{"formula": "RhB", "sg": "P63/mmc", "case": "r2SCAN structure", "xc": "LAK + Boltzmann transport with a constant relaxation time", "remark": "the same calculation in r2SCAN missed its lab check on Hall coefficients for a constant mean free path; a component's sign depends on the scattering that is assumed", "ordinary weak-field Hall coefficient at 295 K (negative if electron-like) (field along a) [×10⁻¹⁰ m³/C]": 3.62, "ordinary weak-field Hall coefficient at 295 K (negative if electron-like) (field along c) [×10⁻¹⁰ m³/C]": 0.630, "ordinary weak-field Hall coefficient at 295 K (negative if electron-like) (averaged over directions) [×10⁻¹⁰ m³/C]": 2.62}
{"formula": "BaCu8As4", "sg": "I4/m", "case": "r2SCAN structure", "xc": "HSE06 + Boltzmann transport with a constant relaxation time", "remark": "the same calculation in r2SCAN missed its lab check on Hall coefficients for a constant mean free path; so anisotropic that a polycrystal's value can lie far from the mean", "ordinary weak-field Hall coefficient at 295 K (negative if electron-like) (field along a) [×10⁻¹⁰ m³/C]": 4.51, "ordinary weak-field Hall coefficient at 295 K (negative if electron-like) (field along c) [×10⁻¹⁰ m³/C]": 11.9, "ordinary weak-field Hall coefficient at 295 K (negative if electron-like) (averaged over directions) [×10⁻¹⁰ m³/C]": 6.98}
{"formula": "intermetallic YNi2Al3", "sg": "P6/mmm", "case": "after r2SCAN structural relaxation", "xc": "r2SCAN + Boltzmann transport with a constant relaxation time", "remark": "this method missed its lab check on Hall coefficients for a constant mean free path; the mean Hall coefficient's sign depends on the scattering that is assumed", "ordinary weak-field Hall coefficient at 295 K (negative if electron-like) (field along a) [×10⁻¹⁰ m³/C]": 3.18, "ordinary weak-field Hall coefficient at 295 K (negative if electron-like) (field along c) [×10⁻¹⁰ m³/C]": -1.50, "ordinary weak-field Hall coefficient at 295 K (negative if electron-like) (averaged over directions) [×10⁻¹⁰ m³/C]": 1.62}
{"formula": "Ni2TiIn", "sg": "Fm-3m", "case": "r2SCAN structure", "xc": "LAK + Boltzmann transport with a constant mean free path", "remark": "the same calculation in r2SCAN missed its lab check; the lattice has imaginary phonons at 295 K in one or more functionals; the mean Hall coefficient's sign depends on the scattering that is assumed", "ordinary weak-field Hall coefficient at 295 K (negative if electron-like) [×10⁻¹⁰ m³/C]": -0.038}
{"formula": "intermetallic ZrPd2", "sg": "I4/mmm", "case": "after r2SCAN structural relaxation", "xc": "LAK + Boltzmann transport with a constant mean free path", "remark": "the same calculation in r2SCAN missed its lab check; the lattice has imaginary phonons at 295 K in one or more functionals; the mean Hall coefficient's sign depends on the scattering that is assumed; so anisotropic that a polycrystal's value can lie far from the mean", "ordinary weak-field Hall coefficient at 295 K (negative if electron-like) (field along a) [×10⁻¹⁰ m³/C]": -1.96, "ordinary weak-field Hall coefficient at 295 K (negative if electron-like) (field along c) [×10⁻¹⁰ m³/C]": 3.19, "ordinary weak-field Hall coefficient at 295 K (negative if electron-like) (averaged over directions) [×10⁻¹⁰ m³/C]": -0.242}
{"formula": "LaRuGe (lanthanum ruthenium germanide)", "sg": "P4/nmm", "case": "after r2SCAN structural relaxation", "xc": "HSE06 + Boltzmann transport with a constant relaxation time", "remark": "the same calculation in r2SCAN missed its lab check on Hall coefficients for a constant mean free path; a component's sign depends on the scattering that is assumed", "ordinary weak-field Hall coefficient at 295 K (negative if electron-like) (field along a) [×10⁻¹⁰ m³/C]": -0.147, "ordinary weak-field Hall coefficient at 295 K (negative if electron-like) (field along c) [×10⁻¹⁰ m³/C]": 3.55, "ordinary weak-field Hall coefficient at 295 K (negative if electron-like) (averaged over directions) [×10⁻¹⁰ m³/C]": 1.08}
{"formula": "CaCu4P2 (calcium copper phosphide)", "sg": "P4_2/mnm", "case": "after r2SCAN structural relaxation", "xc": "PBEsol + Boltzmann transport with a constant relaxation time", "remark": "the same calculation in r2SCAN missed its lab check on Hall coefficients for a constant mean free path; so anisotropic that a polycrystal's value can lie far from the mean", "ordinary weak-field Hall coefficient at 295 K (negative if electron-like) (field along a) [×10⁻¹⁰ m³/C]": 4.04, "ordinary weak-field Hall coefficient at 295 K (negative if electron-like) (field along c) [×10⁻¹⁰ m³/C]": -19.1, "ordinary weak-field Hall coefficient at 295 K (negative if electron-like) (averaged over directions) [×10⁻¹⁰ m³/C]": -3.67}
{"formula": "YNiP (yttrium nickel phosphide)", "sg": "P6_3/mmc", "case": "after r2SCAN structural relaxation", "xc": "r2SCAN + SOC + Boltzmann transport with a constant relaxation time", "remark": "the same calculation in r2SCAN missed its lab check on Hall coefficients for a constant mean free path", "ordinary weak-field Hall coefficient at 295 K (negative if electron-like) (field along a) [×10⁻¹⁰ m³/C]": -1.74, "ordinary weak-field Hall coefficient at 295 K (negative if electron-like) (field along c) [×10⁻¹⁰ m³/C]": 7.99, "ordinary weak-field Hall coefficient at 295 K (negative if electron-like) (averaged over directions) [×10⁻¹⁰ m³/C]": 1.50}
{"formula": "V3Zn2N (vanadium zinc nitride)", "sg": "P4_132", "case": "after r2SCAN structural relaxation", "xc": "LAK + Boltzmann transport with a constant mean free path", "remark": "the same calculation in r2SCAN missed its lab check", "ordinary weak-field Hall coefficient at 295 K (negative if electron-like) [×10⁻¹⁰ m³/C]": -22.6}
{"formula": "NbS (niobium sulfide)", "sg": "P-6m2", "case": "after r2SCAN structural relaxation", "xc": "r2SCAN + Boltzmann transport with a constant mean free path", "remark": "this method missed its lab check", "ordinary weak-field Hall coefficient at 295 K (negative if electron-like) (field along a) [×10⁻¹⁰ m³/C]": -0.796, "ordinary weak-field Hall coefficient at 295 K (negative if electron-like) (field along c) [×10⁻¹⁰ m³/C]": -1.26, "ordinary weak-field Hall coefficient at 295 K (negative if electron-like) (averaged over directions) [×10⁻¹⁰ m³/C]": -0.949}
{"formula": "SrOs2P2 (strontium osmium phosphide)", "sg": "I4/mmm", "case": "after r2SCAN structural relaxation", "xc": "r2SCAN + Boltzmann transport with a constant mean free path", "remark": "this method missed its lab check", "ordinary weak-field Hall coefficient at 295 K (negative if electron-like) (field along a) [×10⁻¹⁰ m³/C]": 3.71, "ordinary weak-field Hall coefficient at 295 K (negative if electron-like) (field along c) [×10⁻¹⁰ m³/C]": -1.99, "ordinary weak-field Hall coefficient at 295 K (negative if electron-like) (averaged over directions) [×10⁻¹⁰ m³/C]": 1.81}
{"formula": "intermetallic La3Pd4", "sg": "R-3", "case": "after r2SCAN structural relaxation", "xc": "r2SCAN + SOC + Boltzmann transport with a constant relaxation time", "remark": "the same calculation in r2SCAN missed its lab check on Hall coefficients for a constant mean free path; the mean Hall coefficient's sign depends on the scattering that is assumed; so anisotropic that a polycrystal's value can lie far from the mean", "ordinary weak-field Hall coefficient at 295 K (negative if electron-like) (field along a) [×10⁻¹⁰ m³/C]": 0.980, "ordinary weak-field Hall coefficient at 295 K (negative if electron-like) (field along c) [×10⁻¹⁰ m³/C]": 6.31, "ordinary weak-field Hall coefficient at 295 K (negative if electron-like) (averaged over directions) [×10⁻¹⁰ m³/C]": 2.76}
{"formula": "HfRhGe (hafnium rhodium germanide)", "sg": "Pnma", "case": "geometry optimized at the r²SCAN level, axis convention b < a < c", "xc": "PBEsol + Boltzmann transport with a constant relaxation time", "remark": "the same calculation in r2SCAN missed its lab check on Hall coefficients for a constant mean free path", "ordinary weak-field Hall coefficient at 295 K (negative if electron-like) (field along a) [×10⁻¹⁰ m³/C]": 0.123, "ordinary weak-field Hall coefficient at 295 K (negative if electron-like) (field along b) [×10⁻¹⁰ m³/C]": 2.46, "ordinary weak-field Hall coefficient at 295 K (negative if electron-like) (field along c) [×10⁻¹⁰ m³/C]": 1.87, "ordinary weak-field Hall coefficient at 295 K (negative if electron-like) (averaged over directions) [×10⁻¹⁰ m³/C]": 1.49}
{"formula": "LaPdAs (lanthanum palladium arsenide)", "sg": "P6_3/mmc", "case": "after r2SCAN structural relaxation", "xc": "PBEsol + Boltzmann transport with a constant mean free path", "remark": "the same calculation in r2SCAN missed its lab check; the mean Hall coefficient's sign depends on the scattering that is assumed; so anisotropic that a polycrystal's value can lie far from the mean", "ordinary weak-field Hall coefficient at 295 K (negative if electron-like) (field along a) [×10⁻¹⁰ m³/C]": -1.87, "ordinary weak-field Hall coefficient at 295 K (negative if electron-like) (field along c) [×10⁻¹⁰ m³/C]": -18.8, "ordinary weak-field Hall coefficient at 295 K (negative if electron-like) (averaged over directions) [×10⁻¹⁰ m³/C]": -7.50}
{"formula": "intermetallic BaAg5", "sg": "P6/mmm", "case": "after r2SCAN structural relaxation", "xc": "LAK + Boltzmann transport with a constant relaxation time", "remark": "the same calculation in r2SCAN missed its lab check on Hall coefficients for a constant mean free path; a component's sign depends on the scattering that is assumed; so anisotropic that a polycrystal's value can lie far from the mean", "ordinary weak-field Hall coefficient at 295 K (negative if electron-like) (field along a) [×10⁻¹⁰ m³/C]": 0.752, "ordinary weak-field Hall coefficient at 295 K (negative if electron-like) (field along c) [×10⁻¹⁰ m³/C]": -7.42, "ordinary weak-field Hall coefficient at 295 K (negative if electron-like) (averaged over directions) [×10⁻¹⁰ m³/C]": -1.97}
{"formula": "intermetallic NbRh", "sg": "Pmma", "case": "crystal structure from r²SCAN, cell edges b, c, a in order of increasing length", "xc": "LAK + Boltzmann transport with a constant relaxation time", "remark": "the same calculation in r2SCAN missed its lab check on Hall coefficients for a constant mean free path", "ordinary weak-field Hall coefficient at 295 K (negative if electron-like) (field along a) [×10⁻¹⁰ m³/C]": 0.929, "ordinary weak-field Hall coefficient at 295 K (negative if electron-like) (field along b) [×10⁻¹⁰ m³/C]": 2.02, "ordinary weak-field Hall coefficient at 295 K (negative if electron-like) (field along c) [×10⁻¹⁰ m³/C]": 1.52, "ordinary weak-field Hall coefficient at 295 K (negative if electron-like) (averaged over directions) [×10⁻¹⁰ m³/C]": 1.49}
{"formula": "MgZn2-type Na2Ba", "case": "after r2SCAN structural relaxation", "xc": "HSE06 + Boltzmann transport with a constant relaxation time", "remark": "the same calculation in r2SCAN missed its lab check on Hall coefficients for a constant mean free path; a lower, magnetic state may exist", "ordinary weak-field Hall coefficient at 295 K (negative if electron-like) (field along a) [×10⁻¹⁰ m³/C]": -4.55, "ordinary weak-field Hall coefficient at 295 K (negative if electron-like) (field along c) [×10⁻¹⁰ m³/C]": -4.29, "ordinary weak-field Hall coefficient at 295 K (negative if electron-like) (averaged over directions) [×10⁻¹⁰ m³/C]": -4.47}
{"formula": "intermetallic Os3Sn7", "sg": "Im-3m", "case": "after r2SCAN structural relaxation", "xc": "PBEsol + Boltzmann transport with a constant mean free path", "remark": "the same calculation in r2SCAN missed its lab check", "ordinary weak-field Hall coefficient at 295 K (negative if electron-like) [×10⁻¹⁰ m³/C]": 11.1}
{"formula": "intermetallic ScRh3", "sg": "Pm-3m", "case": "after r2SCAN structural relaxation", "xc": "HSE06 + Boltzmann transport with a constant relaxation time", "remark": "the same calculation in r2SCAN missed its lab check on Hall coefficients for a constant mean free path; the mean Hall coefficient's sign depends on the scattering that is assumed", "ordinary weak-field Hall coefficient at 295 K (negative if electron-like) [×10⁻¹⁰ m³/C]": 1.44}
{"formula": "CrB-type YGe", "sg": "Cmcm", "case": "r2SCAN structure, axes c < a < b", "xc": "r2SCAN + Boltzmann transport with a constant relaxation time", "remark": "this method missed its lab check on Hall coefficients for a constant mean free path; a component's sign depends on the scattering that is assumed; so anisotropic that a polycrystal's value can lie far from the mean", "ordinary weak-field Hall coefficient at 295 K (negative if electron-like) (field along a) [×10⁻¹⁰ m³/C]": -0.012, "ordinary weak-field Hall coefficient at 295 K (negative if electron-like) (field along b) [×10⁻¹⁰ m³/C]": 6.23, "ordinary weak-field Hall coefficient at 295 K (negative if electron-like) (field along c) [×10⁻¹⁰ m³/C]": 8.50, "ordinary weak-field Hall coefficient at 295 K (negative if electron-like) (averaged over directions) [×10⁻¹⁰ m³/C]": 4.91}
{"formula": "CsCl-type MgTl", "case": "after r2SCAN structural relaxation", "xc": "LAK + Boltzmann transport with a constant relaxation time", "remark": "the same calculation in r2SCAN missed its lab check on Hall coefficients for a constant mean free path", "ordinary weak-field Hall coefficient at 295 K (negative if electron-like) [×10⁻¹⁰ m³/C]": -0.569}
{"formula": "TaSn2", "sg": "Fddd", "case": "r2SCAN structure, axes a < b < c", "xc": "HSE06 + Boltzmann transport with a constant relaxation time", "remark": "the same calculation in r2SCAN missed its lab check on Hall coefficients for a constant mean free path", "ordinary weak-field Hall coefficient at 295 K (negative if electron-like) (field along a) [×10⁻¹⁰ m³/C]": -5.56, "ordinary weak-field Hall coefficient at 295 K (negative if electron-like) (field along b) [×10⁻¹⁰ m³/C]": -4.18, "ordinary weak-field Hall coefficient at 295 K (negative if electron-like) (field along c) [×10⁻¹⁰ m³/C]": 2.69, "ordinary weak-field Hall coefficient at 295 K (negative if electron-like) (averaged over directions) [×10⁻¹⁰ m³/C]": -2.35}
{"formula": "YB2C2", "sg": "P4/mbm", "case": "r2SCAN structure", "xc": "HSE06 + Boltzmann transport with a constant mean free path", "remark": "the same calculation in r2SCAN missed its lab check", "ordinary weak-field Hall coefficient at 295 K (negative if electron-like) (field along a) [×10⁻¹⁰ m³/C]": -3.19, "ordinary weak-field Hall coefficient at 295 K (negative if electron-like) (field along c) [×10⁻¹⁰ m³/C]": -1.73, "ordinary weak-field Hall coefficient at 295 K (negative if electron-like) (averaged over directions) [×10⁻¹⁰ m³/C]": -2.70}
{"formula": "BaAu2Sb2", "sg": "P21/m", "case": "r2SCAN structure, axes b < a < c", "xc": "r2SCAN + Boltzmann transport with a constant relaxation time", "remark": "this method missed its lab check on Hall coefficients for a constant mean free path; without dispersion, so weakly bound layers or chains may lie too far apart; so anisotropic that a polycrystal's value can lie far from the mean", "ordinary weak-field Hall coefficient at 295 K (negative if electron-like) (averaged over directions) [×10⁻¹⁰ m³/C]": 5.34}